* KN3 (space group C2/m): r²SCAN, of the electrons alone optical index n 1.556, birefringence δ 0.391; vs experiment: KN3 (I4/mcm): size of the birefringence = 0.14 (at 589 nm, approximate value)
* Mn4CaO8 (space group Cm): r²SCAN+U maximum atomic magnetic moment μ_max 4.15 Bohr magnetons, magnetisation μ_0M 1.13 T, magnetic energy difference ΔE = E_other − E_FM (lowest-energy other order) 6 meV per magnetic atom